GaSb
functional: the study of doping limits (r2SCAN+rVV10, against HSE06's band edges)
n-type doping limit below the conduction-band bottom: -0.12 eV
p-type doping limit above the valence-band top: -0.85 eV
higher doping limit: -0.12 eV